| crystal | symmetry | functional | modulus of rigidity (Hill average) [GPa] | isotropic Young's modulus in the Voigt–Reuss–Hill (VRH) scheme [GPa] | elastic constant C11 [GPa] | elastic constant C12 [GPa] | elastic constant C13 [GPa] | elastic constant C33 [GPa] |
|---|---|---|---|---|---|---|---|---|
| CHf2NTi4 | P-3m1 | PET-OMat-S (machine-learned potential) | 45.98 | 122.8 | 222.4 | 113.0 | 65.80 | 194.4 |
| C2SiTa | P63mc | SevenNet-l3i5 (machine-learned potential) | 71.51 | 191.6 | 318.4 | 132.2 | 142.4 | 316.8 |